SevenNet-0 (machine-learned potential) run on K3SiTe3 (space group C2/m, #12) finished: shear modulus (Hill average) = 5.10 GPa, Young's modulus (Hill average) = 13.18 GPa, Poisson's ratio (Hill average) = 0.293, longitudinal speed of sound in a polycrystal = 2.333 km/s, transverse speed of sound in a polycrystal = 1.262 km/s, elastic Debye temperature = 123.5 K